B at the Σ5 (210)[001] symmetric tilt grain boundary in fcc Rh, one solute atom per 0.81 nm²; PBEsol (remark: the same calculation in r2SCAN missed its lab check); lowest segregation energy, referenced to an interstitial site in bulk Rh (negative values favour segregation): -1.27 eV